Computed values

tetragonal Ta2O5 (tantalum pentoxide) (space group I-4m2) was studied in r2SCAN, where its bulk modulus equals 200 GPa. Within r²SCAN+rVV10, tetragonal BiGa2Sb (space group I-42d) is found to have a bulk modulus of 50 GPa. In the lab, BaS (Fm-3m) shows a bulk modulus of 55.6 GPa. hexagonal BaS (barium sulfide) (space group P6_3/mmc) was studied in r2SCAN, where its bulk modulus equals 44 GPa. monoclinic TiZr2Hf2C3N2 (space group C2/m) was studied in r2SCAN, where its bulk modulus equals 252 GPa. CuRhO2 (space group P63/mmc) was studied in r²SCAN+U, where its bulk modulus equals 180 GPa. Within r²SCAN+U, orthorhombic MnPbO4 (space group Pbcn) is found to have a bulk modulus of 177 GPa. Within r2SCAN, rhombohedral ZrHf4Pb5O15 (space group R3m) is found to have a bulk modulus of 140 GPa. Within r2SCAN, tetragonal Pd4ThCsSi2P2 (space group P4/mmm) is found to have a bulk modulus of 54 GPa. cubic Cu3SbS3 (space group P2_13) was studied in r²SCAN+rVV10, where its bulk modulus equals 53 GPa. Within r2SCAN, hexagonal Al3Sr (space group P6_3/mmc) is found to have a bulk modulus of 57 GPa. Within r²SCAN+rVV10, cubic Ru2In2O7 (space group Fd-3m) is found to have a bulk modulus of 217 GPa. Within r²SCAN+rVV10, tetragonal Ga2ZnGeAs4 (space group I-4) is found to have a bulk modulus of 74 GPa. Within r2SCAN, cubic perovskite cesium magnesium fluoride is found to have a bulk modulus of 73 GPa. orthorhombic Al6In6SbAs11 (space group P222_1) was studied in r²SCAN+rVV10, where its bulk modulus equals 67 GPa. Within r²SCAN+rVV10, cubic Ir2HgS4 (space group Fd-3m) is found to have a bulk modulus of 123 GPa. Within r2SCAN, Na2Ho3Ir4Ge10 (space group P4/mbm) is found to have a bulk modulus of 107 GPa.